DFT results

Within HSE06 on r²SCAN geometries, an O atom (bonded to 1 In, 1 Ga and 2 Zn; 2.69 Å from the defect) at an O vacancy holding two H (charge +2; as one H on metal and a hydroxyl; the missing O was bonded to 1 In and 2 Ga; nearest metals Ga at 1.7 Å, In at 2.2 Å, Ga at 2.5 Å, Zn at 3.0 Å and Ga at 3.5 Å) in a-InGaZnO₄ at a low density of 5.53 g/cm³ (remark: such values missed their lab check; a learned potential made the glass) is found to have a C_Q (e²qQ/h) of ¹⁷O of 1.30 MHz.
Within HSE06 on r²SCAN geometries, an O atom (bonded to 2 In and 2 Zn; 3.68 Å from the defect) at an O vacancy holding two H (charge +2; as one H on metal and a hydroxyl; the missing O was bonded to 3 In and 1 Zn; nearest metals Zn at 1.9 Å, In at 2.0 Å, In at 2.3 Å, In at 2.9 Å and Zn at 3.7 Å) in amorphous InGaZnO_x (In/Ga/Zn molar ratio 1/1/2) (remark: such values missed their lab check; a learned potential made the glass) is found to have a C_Q (e²qQ/h) of ¹⁷O of -2.56 MHz.
An O atom (bonded to 1 In and 2 Zn at 1.84 to 2.05 Å) in amorphous oxide of In and Zn in the atomic ratio 1:2 (non-defective cell, melt-quench realization 1) was studied in HSE06 on r²SCAN geometries (remark: such values missed their lab check; a learned potential made the glass), where its C_Q (e²qQ/h) of ¹⁷O equals 4.99 MHz.
An O atom (bonded to 2 In and 2 Ga at 1.90 to 2.28 Å) in amorphous InGaZnO_x (In/Ga/Zn molar ratio 2/2/1) (non-defective cell, melt-quench realization 6) was studied in r²SCAN with semicore states (remark: such values missed their lab check; a learned potential made the glass), where its C_Q (e²qQ/h) of ¹⁷O equals 2.78 MHz.
An O atom (bonded to 3 In and 1 Zn; 3.85 Å from the defect) at interstitial H (charge +1; as a hydroxyl; nearest metals Ga at 2.4 Å, In at 2.6 Å, In at 2.6 Å, In at 2.9 Å and Ga at 3.2 Å) in amorphous In-Ga-Zn oxide (In:Ga:Zn = 4:1:1) was studied in LAK on r²SCAN geometries (remark: such values missed their lab check; a learned potential made the glass), where its C_Q (e²qQ/h) of ¹⁷O equals -4.11 MHz.
Within r2SCAN meta-GGA, an O atom (bonded to 3 Ga; 2.83 Å from the defect) at an O vacancy holding one H (charge -1; as H on metal; the missing O was bonded to 2 In and 1 Ga; nearest metals Ga at 1.7 Å, In at 2.3 Å, In at 2.4 Å, Ga at 3.1 Å and In at 3.2 Å) in amorphous oxide of In and Ga in the atomic ratio 1:1 (remark: such values missed their lab check; a learned potential made the glass; metals trap two of the electrons, and in HSE06 such forms are almost never as stable as charge +1) is found to have a C_Q (e²qQ/h) of ¹⁷O of 5.44 MHz and a quadrupole asymmetry parameter η of 0.38.
Within HSE06 on r²SCAN geometries, an O atom (bonded to 3 In; 3.26 Å from the defect) at interstitial H (charge -1; as a hydroxyl; nearest metals Ga at 2.4 Å, In at 2.8 Å, In at 3.0 Å, In at 3.1 Å and In at 3.1 Å) in amorphous In-Ga-Zn oxide (In:Ga:Zn = 10:1:1) (remark: such values missed their lab check; a learned potential made the glass; metals trap two of the electrons, and in HSE06 such forms are almost never as stable as charge +1; includes a lasting rearrangement of the glass) is found to have a C_Q (e²qQ/h) of ¹⁷O of 6.13 MHz.
Within LAK on r²SCAN geometries, an O atom (bonded to 4 In; 3.43 Å from the defect) at an O vacancy (charge 0; the missing O was bonded to 3 In; nearest metals In at 1.8 Å, In at 1.8 Å, In at 2.5 Å, In at 3.4 Å and In at 3.7 Å) in amorphous In₂O₃ (remark: such values missed their lab check; a learned potential made the glass) is found to have a C_Q (e²qQ/h) of ¹⁷O of -2.71 MHz.
An O atom (bonded to 3 Zn; 3.75 Å from the defect) at interstitial H (charge +1; as a hydroxyl; nearest metals Zn at 2.4 Å, Zn at 2.6 Å, Zn at 2.6 Å, Zn at 2.6 Å and Zn at 2.7 Å) in amorphous oxide of Ga and Zn in the atomic ratio 1:5 was studied in HSE06 on r²SCAN geometries (remark: such values missed their lab check; a learned potential made the glass), where its C_Q (e²qQ/h) of ¹⁷O equals 5.14 MHz.
Within LAK on r²SCAN geometries, an O atom (bonded to 1 Ga and 3 Zn; 3.33 Å from the defect) at an O vacancy holding two H (charge +2; as one H on metal and a hydroxyl; the missing O was bonded to 2 Ga and 1 Zn; nearest metals Ga at 1.8 Å, Ga at 1.9 Å, Zn at 2.1 Å, Ga at 2.5 Å and Ga at 3.7 Å) in amorphous In-Ga-Zn oxide (In:Ga:Zn = 2:1:1) (remark: such values missed their lab check; a learned potential made the glass) is found to have a C_Q (e²qQ/h) of ¹⁷O of 2.47 MHz.
Within HSE06 on r²SCAN geometries, an O atom (bonded to 3 In; 3.70 Å from the defect) at an O vacancy (charge +2; the missing O was bonded to 3 In; nearest metals In at 2.1 Å, In at 2.6 Å, In at 3.4 Å, In at 3.5 Å and In at 3.5 Å) in amorphous oxide of In and Zn in the atomic ratio 2:1 (remark: such values missed their lab check; a learned potential made the glass; the sign means little, as η is near 1) is found to have a C_Q (e²qQ/h) of ¹⁷O of 5.24 MHz.
An O atom (bonded to 3 In and 1 Zn; 2.56 Å from the defect) at an O vacancy (charge 0; the missing O was bonded to 4 In; nearest metals In at 1.7 Å, In at 2.2 Å, In at 2.3 Å, In at 2.6 Å and Zn at 3.1 Å) in amorphous In-Zn oxide (In:Zn = 1:1) was studied in HSE06 on r²SCAN geometries (remark: such values missed their lab check; a learned potential made the glass; includes a lasting rearrangement of the glass), where its C_Q (e²qQ/h) of ¹⁷O equals 2.97 MHz.
An O atom (bonded to 1 In and 2 Ga; 1.74 Å from the defect) at interstitial H (charge -1; as a hydroxyl; nearest metals Zn at 2.4 Å, In at 2.7 Å, In at 2.8 Å, Ga at 2.8 Å and Ga at 3.0 Å) in amorphous InGaZnO_x (In/Ga/Zn molar ratio 1/3/2) was studied in HSE06 on r²SCAN geometries (remark: such values missed their lab check; a learned potential made the glass; it may ionize in a larger cell; metals trap two of the electrons, and in HSE06 such forms are almost never as stable as charge +1; the sign means little, as η is near 1), where its C_Q (e²qQ/h) of ¹⁷O equals -3.72 MHz.
An O atom (bonded to 3 In and 1 Zn; 3.18 Å from the defect) at interstitial H (charge -1; as H on metal; nearest metals In at 1.8 Å, In at 2.0 Å, In at 2.8 Å, In at 3.0 Å and In at 3.4 Å) in amorphous InGaZnO_x (In/Ga/Zn molar ratio 3/1/2) was studied in LAK on r²SCAN geometries (remark: such values missed their lab check; a learned potential made the glass; usually not the lowest form at this charge; includes a lasting rearrangement of the glass), where its C_Q (e²qQ/h) of ¹⁷O equals -3.35 MHz.
An O atom (bonded to 2 In and 1 Ga; 2.71 Å from the defect) at an O vacancy (charge +2; the missing O was bonded to 2 In, 1 Ga and 1 Zn; nearest metals Zn at 2.0 Å, In at 2.2 Å, Ga at 2.3 Å, In at 2.6 Å and Zn at 3.1 Å) in amorphous In-Ga-Zn oxide (In:Ga:Zn = 4:2:3) was studied in LAK on r²SCAN geometries (remark: such values missed their lab check; a learned potential made the glass), where its C_Q (e²qQ/h) of ¹⁷O equals 4.50 MHz.
An O atom (bonded to 2 Ga and 2 Zn; 2.88 Å from the defect) at an O vacancy holding one H (charge -1; as H on metal; the missing O was bonded to 2 Ga and 1 Zn; nearest metals Ga at 1.4 Å, Zn at 1.5 Å, Ga at 2.1 Å, Zn at 3.1 Å and Ga at 3.3 Å) in amorphous oxide of Ga and Zn in the atomic ratio 2:1 was studied in HSE06 on r²SCAN geometries (remark: such values missed their lab check; a learned potential made the glass; metals trap two of the electrons, and in HSE06 such forms are almost never as stable as charge +1), where its C_Q (e²qQ/h) of ¹⁷O equals 3.49 MHz.
An O atom (bonded to 2 Ga and 1 Zn at 1.82 to 1.91 Å) in amorphous InGaZnO_x (In/Ga/Zn molar ratio 3/1/1) (non-defective cell, melt-quench realization 3) was studied in r²SCAN with semicore states (remark: such values missed their lab check; a learned potential made the glass), where its C_Q (e²qQ/h) of ¹⁷O equals 4.57 MHz.
An O atom (bonded to 1 In and 2 Ga at 1.83 to 2.44 Å) in amorphous In-Ga oxide (In:Ga = 1:2) (defect-free, quenched sample 2) was studied in r²SCAN with semicore states (remark: such values missed their lab check; a learned potential made the glass), where its C_Q (e²qQ/h) of ¹⁷O equals 4.64 MHz.
An O atom (bonded to 2 In and 1 Ga at 1.84 to 2.32 Å) in amorphous oxide of In and Ga in the atomic ratio 3:1 (non-defective cell, melt-quench realization 2) was studied in r²SCAN with semicore states (remark: such values missed their lab check; a learned potential made the glass), where its C_Q (e²qQ/h) of ¹⁷O equals 4.41 MHz.
An O atom (bonded to 3 In; 3.55 Å from the defect) at an O vacancy (charge 0; the missing O was bonded to 3 In; nearest metals In at 1.9 Å, In at 2.5 Å, In at 2.5 Å, In at 3.1 Å and In at 3.3 Å) in amorphous oxide of In and Zn in the atomic ratio 5:1 was studied in HSE06 on r²SCAN geometries (remark: such values missed their lab check; a learned potential made the glass; it may ionize in a larger cell), where its C_Q (e²qQ/h) of ¹⁷O equals 3.84 MHz.
An O atom (bonded to 4 Zn; 3.34 Å from the defect) (the lower in coupling of 2 such) at an O vacancy (charge 0; the missing O was bonded to 1 In and 3 Zn; nearest metals Zn at 1.7 Å, Zn at 1.8 Å, In at 2.0 Å, Zn at 2.4 Å and In at 3.3 Å) in amorphous oxide of In and Zn in the atomic ratio 1:3 was studied in HSE06 on r²SCAN geometries (remark: such values missed their lab check; a learned potential made the glass; the sign means little, as η is near 1), where its C_Q (e²qQ/h) of ¹⁷O equals -1.15 MHz.
An O atom (bonded to 1 Ga and 3 Zn at 1.83 to 2.20 Å) in amorphous oxide of Ga and Zn in the atomic ratio 1:1 (non-defective cell, melt-quench realization 2) was studied in LAK on r²SCAN geometries (remark: such values missed their lab check; a learned potential made the glass), where its C_Q (e²qQ/h) of ¹⁷O equals -1.30 MHz.
Within HSE06 on r²SCAN geometries, an O atom (bonded to 3 Ga at 1.82 to 2.06 Å) in amorphous InGaZnO_x (In/Ga/Zn molar ratio 1/2/1) (non-defective cell, melt-quench realization 3) (remark: such values missed their lab check; a learned potential made the glass) is found to have a C_Q (e²qQ/h) of ¹⁷O of 5.50 MHz.
Within HSE06 on r²SCAN geometries, an O atom (bonded to 1 Ga and 2 Zn at 1.85 to 1.95 Å) in amorphous In-Ga-Zn oxide (In:Ga:Zn = 5:1:3) (defect-free, quenched sample 2) (remark: such values missed their lab check; a learned potential made the glass) is found to have a C_Q (e²qQ/h) of ¹⁷O of 4.64 MHz.
An O atom (bonded to 1 Ga and 3 Zn at 1.87 to 2.03 Å) in amorphous InGaZnO_x (In/Ga/Zn molar ratio 1/3/6) (non-defective cell, melt-quench realization 2) was studied in LAK on r²SCAN geometries (remark: such values missed their lab check; a learned potential made the glass; the sign means little, as η is near 1), where its C_Q (e²qQ/h) of ¹⁷O equals -1.38 MHz.
Within r2SCAN meta-GGA, an O atom (bonded to 1 In and 3 Zn; 2.66 Å from the defect) at an O vacancy (charge 0; the missing O was bonded to 1 In and 3 Zn; nearest metals Zn at 1.5 Å, Zn at 1.7 Å, Zn at 1.8 Å, In at 2.3 Å and Zn at 3.3 Å) in amorphous InGaZnO_x (In/Ga/Zn molar ratio 1/1/4) (remark: such values missed their lab check; a learned potential made the glass) is found to have a C_Q (e²qQ/h) of ¹⁷O of -1.58 MHz and a quadrupole asymmetry parameter η of 0.82.
Within r2SCAN meta-GGA, an O atom (bonded to 2 In, 1 Ga and 1 Zn; to 1 In, 1 Ga and 2 Zn without the defect; 2.72 Å from the defect) at an O vacancy holding one H (charge -1; as H on metal; the missing O was bonded to 2 In and 2 Zn; nearest metals Zn at 1.9 Å, In at 1.9 Å, Zn at 2.3 Å, In at 2.6 Å and Zn at 3.7 Å) in amorphous In-Ga-Zn oxide (In:Ga:Zn = 2:1:3) (remark: such values missed their lab check; a learned potential made the glass; it may ionize in a larger cell; metals trap two of the electrons, and in HSE06 such forms are almost never as stable as charge +1) is found to have a C_Q (e²qQ/h) of ¹⁷O of 3.83 MHz and a quadrupole asymmetry parameter η of 0.60.
An O atom (bonded to 3 Ga; 2.81 Å from the defect) (the higher in coupling of 2 such) at interstitial H (charge +1; as a hydroxyl; nearest metals Ga at 2.5 Å, Ga at 2.5 Å, Ga at 2.7 Å, Ga at 2.8 Å and Ga at 3.1 Å) in amorphous oxide of In and Ga in the atomic ratio 1:5 was studied in LAK on r²SCAN geometries (remark: such values missed their lab check; a learned potential made the glass), where its C_Q (e²qQ/h) of ¹⁷O equals 5.62 MHz.
An O atom (bonded to 2 Ga and 1 Zn at 1.79 to 1.93 Å) in amorphous oxide of Ga and Zn in the atomic ratio 5:1 (non-defective cell, melt-quench realization 1) was studied in HSE06 on r²SCAN geometries (remark: such values missed their lab check; a learned potential made the glass), where its C_Q (e²qQ/h) of ¹⁷O equals 4.72 MHz.
Within HSE06 on r²SCAN geometries, an O atom (bonded to 3 Ga; 2.79 Å from the defect) at interstitial H (charge -1; as a hydroxyl; nearest metals Ga at 2.5 Å, Ga at 2.5 Å, Ga at 2.6 Å, Ga at 2.7 Å and Ga at 2.7 Å) in amorphous Ga₂O₃ (remark: such values missed their lab check; a learned potential made the glass; metals trap two of the electrons, and in HSE06 such forms are almost never as stable as charge +1; includes a lasting rearrangement of the glass) is found to have a C_Q (e²qQ/h) of ¹⁷O of 5.51 MHz.
Within r2SCAN meta-GGA, an O atom (of a hydroxyl; neighbours Ga at 1.94 Å (which has 5 O), In at 2.33 Å (6 O), In at 2.62 Å (4 O); H at 1.012 Å; 1.01 Å from the defect) at interstitial H (charge -1; as a hydroxyl; nearest metals Ga at 2.4 Å, In at 2.5 Å, Ga at 2.6 Å, In at 2.6 Å and In at 2.7 Å) in amorphous In-Ga oxide (In:Ga = 2:1) (remark: such values missed their lab check; a learned potential made the glass; metals trap two of the electrons, and in HSE06 such forms are almost never as stable as charge +1) is found to have a C_Q (e²qQ/h) of ¹⁷O of 4.66 MHz and a quadrupole asymmetry parameter η of 0.34.